DFT results

formula; system; functional; remark; E_m of the Ti–vacancy complex on Cu sites, ∥ [-101] [eV]; E_m of the Ti–vacancy complex on Cu sites, ∥ [1-21] [eV]
Ti diffusion along the coincidence interface of Cu(111) with Ti-terminated TiN(111); surface cell ratio 4:3, misorientation 30°, ε1 = -2.4% and ε2 = -2.4% in TiN; GGA-PBEsol; "the same calculation in r2SCAN missed its lab check; an idealized interface; may depend on the cell's width"; 0.75; 0.75